- Re1 S6 Ta2 (space group Cm, #8): HSE06+D3(BJ) formation energy per atom -1.2 eV atom⁻¹
- Co2 Pt5 Sn1 (space group I4/mmm, #139): MACE-MPA-0 (machine-learned potential) bulk modulus 209 GPa